Calculated properties

Compound & System & Functional & Remark & Harmonic wavenumber [1/cm] \\
\hline
OH-terminated α-cristobalite SiO$_2$(101) with 4.9 single Si-OH groups per nm² & gain peak (mostly the symmetric C-H stretch of CH3 bonded to N) in the infrared difference spectrum (after less before, reacting groups only, field normal to the surface, 20 cm-1 line width) of the step O-H* + HfCp(NMe2)3 → O-Hf(C5H5)(NMe2)2* + HNMe2, lateral cell size 1.6 nm² & r²SCAN+rVV10 & such values missed their lab check in r2SCAN+rVV10; the product may have lower forms & 2951 \\
H-passivated Si(100)-2×1 surface made up of H–Si–Si–H dimers & band of the scissor of CH2 bonded to C and Si (one mode per cell) at the reacting site after the step Si-H* + Si(nPr)Cl3 → Si-Si(nPr)Cl2* + HCl, lateral cell size 1.2 nm² & rev-vdW-DF2 & the product may have lower forms & 1381 \\